{"formula": "(100)-oriented ordered CdS0.8Te0.2 surface", "sg": "I-4m2, #119", "case": "8.5 Å film", "xc": "TM", "remark": "doubtful: it includes the strain energy of another functional's geometry", "E_surf [J m⁻²]": 0.4}
{"formula": "(100)-oriented MgLaZn2In surface", "sg": "I-4m2, #119", "case": "6.6 Å film", "xc": "HSE06", "remark": "doubtful: it includes the strain energy of another functional's geometry", "E_surf [J m⁻²]": 1.1}